Calculated properties

Rb4PtAs2 in R-3m by PET-OMat-S (machine-learned potential) => elastic constant C44 4.48 GPa, Poisson's ratio (Hill average) 0.308, longitudinal speed of sound in a polycrystal 2.358 km/s, transverse speed of sound in a polycrystal 1.241 km/s, elastic Debye temperature 119.5 K